Simulation summary

| crystal | space group | system | method | remark | result |
|---|---|---|---|---|---|
| amorphous In-Zn-O with In:Zn = 1:1 | - | 12 O atoms (those within 4 Å of the defect) at an O vacancy (charge +2; the missing O was bonded to 4 In; nearest metals In at 2.3 Å, In at 2.3 Å, In at 2.3 Å, In at 2.5 Å and In at 3.3 Å) | r²SCAN | not checked against measurements; a learned potential made the glass; the structure isn't a minimum in HSE06; includes a lasting rearrangement of the glass; without the cell's charged background, about 0.2 eV higher per unit of positive charge | mean initial-state chemical shift in O 1s binding energy with respect to the same sites in the defect-free host 0.04 eV |
| amorphous InGaZnO4 (cooled at 270 K/ps) | - | metal atom (of those within 4 Å) whose 1s level changes most at interstitial H (charge +1) | LAK ΔSCF on r2SCAN geometries | not checked against measurements; a learned potential made the glass; without the cell's charged background, about 0.2 eV higher per unit of positive charge; some sites include a lasting rearrangement of the glass | avg. ΔBE(Ga 2p) (12 Ga sites, vs. mean Ga BE of the defect-free film) 0.34 eV; minimum Ga 2p core-level binding-energy shift over 12 Ga sites (relative to the Ga mean in the defect-free film) -0.08 eV; Ga 2p chemical shift with respect to the average Ga 2p binding energy in the defect-free film, highest of 12 sites where that atom is gallium 0.66 eV; mean shift in Ga 2p core-electron binding energy (ΔCEBE) across the 9 sites whose first coordination shell is 4 O, measured from the Ga average in the defect-free film 0.37 eV; mean shift in Ga 2p core-electron binding energy (ΔCEBE) across the 3 sites whose first coordination shell is 5 O, measured from the Ga average in the defect-free film 0.25 eV; avg. ΔBE(In 3d) (8 In sites, vs. mean In BE of the defect-free film) 0.26 eV |
| gaseous Ni(C2H4)(CO)2 | - | name: dicarbonyl(ethylene)nickel | PBE0-D3(BJ)//ωB97X-D3(BJ) | not checked against measurements; the double hybrid and the other functionals disagree | vertical ionization potential 7.99 eV; IE_ad 7.62 eV |
| surface reaction Ir(acac)2(ads) → Ir(acac)(ads) + acac(ads) on Ir(111) | - | acac: acetylacetonate | optB88-vdW//rev-vdW-DF2 | the same calculation in rev-vdW-DF2 missed its lab check; the barrier may be too low, as DFT didn't follow the whole path; DFT didn't follow the whole path; the saddle is mainly another motion than the bond's breaking | activation barrier relative to the adsorbed reactant 0.96 eV |
| Cu(100) (clean surface) | - | ordered monolayer of the carboxylic acid C3H6O2 (R-COOH → RCOO* + ½ H2, R = ethyl), 4.51 molecules/nm², 2 per cell | rev-vdW-DF2 | this kind of calculation missed its lab check | monolayer thickness (top atom of the uncoated surface to top atom of the molecules, excluding H) 4.1 Å |
| alpha-Al2O3 | R-3c | missing aluminum atom complexed with aluminum-site silicon, charge -1, spin 1/2, about C1 symmetry, nucleus: O with 3 Al at 1.87 to 1.99 Å, with the most spin | PBEsol on HSE06 geometries | - | isotropic ¹⁷O HFCC -25.5 MHz; b(¹⁷O) in A∥ = a + 2b -85.4 MHz; ¹⁷O quadrupolar coupling constant C_Q -7.78 MHz; Voronoi atomic spin population ρ 0.558 electrons |
| AlMe2Cl adsorbed on TiN(111), with a full layer of O in the places of the next N, and H on one O in three | - | coverage 1.08 per nm², intact | vdW-DF2 | not checked against measurements; an idealized termination | adsorption energy referenced to half a gas-phase [AlMe2Cl]2 molecule -0.96 eV |
| Co(C2H5)Cl* → Co(C2H4)Cl* + H* on Co(0001) | - | - | rev-vdW-DF2 | this method puts whole depositions too far uphill | ΔE of reaction with adsorbates at infinite separation -0.46 eV |
| amorphous indium gallium zinc oxide with an atomic ratio of In:Ga:Zn = 2:2:1 | - | Ga atom (bonded to 4 O; 3.17 Å from the defect) at interstitial H (charge -1; as H on metal; nearest metals In at 1.8 Å, In at 1.9 Å, Ga at 2.7 Å, Ga at 3.2 Å and In at 3.4 Å) | HSE06 on r2SCAN geometries | such values missed their lab check; a learned potential made the glass; usually not the lowest form at this charge | NQCC C_Q for Ga-71 15.7 MHz |
| adsorbate-free Al (111) facet | - | surface Al atom (bonded to 8 Al, and to 2 O of the adsorbate; 0.2 Å above the adsorbate-free surface's top heavy atom) beside reacted O2 (split into 2 × O (on Al)), surface coverage 0.91 nm⁻² | r2SCAN+rVV10 | other products may be lower | smallest bonded Al–Al distance 2.77 Å; d_max(Al–Al) 3.00 Å; length of the Al-O bond to the adsorbed species 1.82 Å |
| reactant-complex minimum on the gas-phase potential energy surface for MoOCl4 + C6H5OH → MoO(OC6H5)Cl3 + HCl | - | singlet; second reactant: a molecular model of a phenolic hydroxyl; surface modeled: an oxidised carbon mask, or a resist | ωB97X-D3(BJ) | - | distance between the Mo and Cl atoms whose bond is broken in the reaction 2.30 Å; MBO(Mo–Cl) for the bond broken during the reaction 1.06; distance between the H and O atoms whose bond is broken in the reaction 0.97 Å; MBO(H–O) for the bond broken during the reaction 0.93; Mo-O bond distance (bond that forms during the reaction) 2.49 Å; Mo-O Mayer bond order (bond formed by the reaction) 0.21 |
| lithium tantalum oxide LiTaO3 | R3c | LiNbO3 prototype, uniaxial deformation normal to the (0001) plane, zero transverse strain | r²SCAN | past the first instability in r2SCAN | true stress at 12% elongation 25.7 GPa; true stress at 15% elongation 28.9 GPa; true stress at 16.8% elongation 30.3 GPa; true stress at 17.5% elongation 30.7 GPa; true stress at 18% elongation 30.9 GPa; true stress at 18.4% elongation 29.7 GPa |
| amorphous HfO2 surface with OH at an areal density of 6.7 nm⁻² | - | C atom (bonded to 3 H and C) of intact adsorbed SiMe3(OEt), surface coverage 0.84 nm⁻² | r2SCAN on r2SCAN+rVV10 geometries | one small patch, and a learned potential made the glass | atoms-in-molecules (AIM) charge on C in the ground state -0.04 e; final-state Bader charge of C, including the core-hole charge -1.10 e; core-hole-induced increase in the adsorbate's Bader electron count (overestimates CT) 0.10 |
| single Ru atom on freestanding monolayer 1H-WSe2 with a V_W defect | - | - | r2SCAN+rVV10 | not checked against measurements; the saddle is unconfirmed; a trap on the path costs more to leave; from below, a trap on the path costs more to leave; leaving the opening costs more | ΔE‡ for downward passage through the sheet, relative to the landing site on the upper face 0.37 eV; penetration barrier from below, relative to the landing site 0.37 eV |
| La-substituted polar orthorhombic Hf0.5Zr0.5O2 with La on 6.25% of cation sites and 1.56% of the O sites vacant to compensate it | - | (001) film, -3% epitaxial strain, one Hf15Zr15La2O63 SQS supercell | GGA-PBEsol | not checked against measurements | average clamped static dielectric constant 23.4; κ along the surface normal of the film (static, fixed strain) 26.2; ε_∞ (mean) 5.33; ε_aa(0) at fixed strain, a being the long axis 20.4; static dielectric constant along b at fixed strain 23.7; static dielectric constant parallel to the polarization axis c at constant strain 26.2 |
| stack of orthorhombic Hf0.5Zr0.5O2(100) on amorphous SiO2 | - | interface no. 1 | HSE | one small model of the interface; this method missed its lab check | valence band offset (VBM of orthorhombic Hf0.5Zr0.5O2 less that of amorphous SiO2) 0.56 eV; conduction band offset (CBM of amorphous SiO2 less that of orthorhombic Hf0.5Zr0.5O2) 1.34 eV |
| aqueous-phase Si–Cl cleavage through HF attack on a SiH(SiH3)2–Cl cluster representing silicon after halogen etching | - | 3 extra explicit H2O, [etchant] = 1 M, associative pathway | PBE0-D3(BJ)/SMD//B3LYP-D4 | this method missed its lab check; the change with temperature is unreliable | common logarithm of the transition-state theory (TST) rate per bond per second in 1 molar etchant at 80 °C 6.0 |
| Mo(NMe2)4 adsorbed on dried amorphous SiO2, with strained, exposed Si and 1.4 free OH per nm² | - | coverage 0.69 per nm², intact | ωB97M-V//r2SCAN+rVV10 | the same calculation in r2SCAN+rVV10 missed its lab check; its spin isn't that in which it was relaxed; not fully relaxed; one small patch, and a learned potential made the glass; the surface is metastable, as it has a lower form; at best metastable, as a reacted form is lower in r2SCAN+rVV10 | E_ads (negative for stable adsorption) -2.34 eV |
| interstitial H in amorphous Ga-Zn oxide (Ga:Zn = 1:2) | - | 156-atom sample no. 5 | DD-PBE0 + transition-state theory with r2SCAN prefactors | a learned potential made the glass; the activation energy is too high, to judge by measurements | log10 of the defect diffusivity in cm²/s, charge +1, 100 °C -20.5; log10 of the defect diffusivity in cm²/s, charge +1, 200 °C -16.6; log10 of the defect diffusivity in cm²/s, charge +1, 300 °C -14.0; log10 of the defect diffusivity in cm²/s, charge +1, 400 °C -12.1 |
| the reaction RuH* + H* → Ru* + H2* on Ru/Si-terminated CsCl-type RuSi(110) | - | - | harmonic transition-state theory on optB88-vdW//rev-vdW-DF2 | the same calculation in rev-vdW-DF2 missed its lab check on barriers; a lower path, on which other bonds change too, may exist | log10 of the forward rate constant in site⁻¹ s⁻¹ at 200 °C and unit coverages -2.2; log10 of the forward rate constant in site⁻¹ s⁻¹ at 300 °C and unit coverages 0.3; log10 of the forward rate constant in site⁻¹ s⁻¹ at 400 °C and unit coverages 2.1; 300 °C reverse rate constant per site at unit coverages, log10(k/s⁻¹) 3.8 |
| parallel bilayer of H-MoTe2 midway between AbA BcB and AbA CaC stacking | - | registry given bottom first, anions in caps, applied E_z = D/ε0 with z pointing up, frozen ions | rev-vdW-DF2 | not checked against measurements | relative stacking energy at -2 V/nm (AbA BcB at the same field set to zero) 23.12 meV per unit cell; relative stacking energy at -1 V/nm (AbA BcB at the same field set to zero) 22.81 meV per unit cell; relative stacking energy at -0.4 V/nm (AbA BcB at the same field set to zero) 22.62 meV per unit cell; relative stacking energy at 0 V/nm (AbA BcB at the same field set to zero) 22.48 meV per unit cell; relative stacking energy at 0.4 V/nm (AbA BcB at the same field set to zero) 22.34 meV per unit cell; relative stacking energy at 1 V/nm (AbA BcB at the same field set to zero) 22.12 meV per unit cell |
| H2S adsorbed on bare Ru(10-10) | - | coverage 1.09 per nm², intact | vdW-DF2 | at best metastable, as a reacted form is lower in r2SCAN+rVV10 | shortest S(adsorbate)-Ru(surface) bond length 2.46 Å |
| near-interfacial V_O defect containing 2 added H atoms, a-Al2O3 on a-InGa3Zn2O8 | - | distance from interface 2 into the amorphous InGa3Zn2O8: 0.8 Å | r²SCAN | one site in one model; a lower structure may be missing; the passivant doesn't stay bonded at the defect; not checked against measurements | interstitial-H binding energy (positive if bound) relative to 2 separate H_i 5.5 Å into amorphous InGa3Zn2O8, Fermi energy at the a-InGa3Zn2O8 VBM -0.36 eV; binding energy, positive = bound, referenced to 2 separate H interstitial atoms 5.5 Å into the amorphous InGa3Zn2O8, at E_F = E_mid(a-InGa3Zn2O8) -0.36 eV; binding energy (positive if bound) relative to 2 separate atoms of interstitial H 5.5 Å into the amorphous InGa3Zn2O8, Fermi level at the CBM of amorphous InGa3Zn2O8 -0.36 eV |
| gaseous NbCl | - | - | ωB97M-V//PBE0-D3(BJ) | - | energy of the broken-symmetry triplet relative to the quintet 57.3 kJ/mol |
| O vacancy with added NH near the interface of amorphous SiO2 on amorphous InGaZnO4 | - | distance from interface 1 into the amorphous InGaZnO4: 6.4 Å | HISS | one site in one model; a metastable level in HSE06; the glass itself may hold the carrier; the passivant doesn't stay bonded at the defect; includes a wider rearrangement of the stack; an unsure charge correction; the same calculation in HSE06 missed its lab check | E_t − E_v (+3/+2), a-InGaZnO4 2.93 eV |
| three-coordinated Si bonded to one Ge, one O and one Si near the interface of HfO2/SiO2 on Si0.5Ge0.5(001) biaxially strained to Si | - | d = 0.4 Å from interface 4 into Si0.5Ge0.5, lower Si0.5Ge0.5(001)/SiO2 interface | HSE | one site in one model; one charge is only metastable; this method failed its lab check on Si and SiC | +1/0 trap level above the Si0.5Ge0.5 valence band edge -0.17 eV; trap depth below the Si0.5Ge0.5 conduction band edge, +1/0 transition 0.90 eV; E_t − E_v (+1/0), a-HfO2 3.57 eV; trap depth below the conduction band of amorphous HfO2, +1/0 transition 1.99 eV; E_t − E_v (+1/0), a-SiO2 4.12 eV; trap depth below the conduction band of amorphous SiO2, +1/0 transition 3.35 eV |
| second activated complex formed as H3PO4 splits the silicon–oxygen bond of Si(OSiH3)3-OSiH3 (a cluster mimicking SiO2) in aqueous solution | - | 3 further explicit waters, etchant at 1 mol/L, associative path; at this point: H transfer | ωB97M-V/SMD//B3LYP-D4 | - | WBI of the Si–O bond to the leaving group 0.41; net atomic charge of the silicon centre from intrinsic atomic orbitals 1.86 e; leaving O atom charge (IAO) -0.88 e |
| gas-phase addition of SiH2Cl2 to MoOF4 to form Mo(SiH2ClO)ClF4 | - | - | PBE0-D3(BJ)//ωB97X-D3(BJ) | not checked against measurements | enthalpy of activation at 298 K (singlet pathway, from separated reactants) 106.1 kJ/mol |
| homogeneous gas reaction in which CuCl oxidatively adds H2O to afford CuH(OH)Cl | - | - | ωB97X-D3(BJ) | a species has a lower, rearranged form; a species is a high-lying triplet, not what would really form | Hirshfeld partial charge on Cu in the reaction product 0.55 e |
| gas-phase dissociative ionization e⁻ + SiF3(OEt) → SiF2(OEt) + F⁺ + 2 e⁻ | - | - | B2GP-PLYP-D3(BJ)//ωB97X-D3(BJ) | not checked against measurements | thermochemical reaction threshold ΔE(0 K) 24.34 eV |
| N DB with three Ga back bonds near the Al2O3/(0001) GaN interface | - | 1.1 Å into the GaN from interface 2, the N face, (000-1), of GaN against Al2O3, total charge 0, reaction: N-H + H′2 → N-H′ + HH′ | HSE06 + transition-state theory with a kT/h prefactor | one path at one site in one model; not checked against measurements | log10 of the forward rate constant (s⁻¹) from the ZPE-corrected barrier at 125 °C -9.4; log10 of the forward rate constant (s⁻¹) from the ZPE-corrected barrier at 400 °C -0.1; log10 of the reverse-reaction rate per second with zero-point vibrational energy correction, 125 °C -9.4; log10 of the reverse-reaction rate per second with zero-point vibrational energy correction, 400 °C -0.1 |
| slab model of the orthorhombic Pca21 Hf0.5Zr0.5O2 (100) surface (free-standing, 6 cation layers) | - | polar axis along c, alternating Hf and Zr planes, 4 H2O adsorbed per 26 Å² surface cell on each side | r2SCAN+rVV10 | not checked against measurements | mean cation–anion bond length in cation layer 1 (numbered from the positively polarized face) 2.136 Å; mean cation–anion bond length in cation layer 2 (numbered from the positively polarized face) 2.140 Å; mean cation–anion bond length in cation layer 3 (numbered from the positively polarized face) 2.140 Å; mean cation–anion bond length in cation layer 4 (numbered from the positively polarized face) 2.140 Å; mean cation–anion bond length in cation layer 5 (numbered from the positively polarized face) 2.140 Å; mean cation–anion bond length in cation layer 6 (numbered from the positively polarized face) 2.136 Å |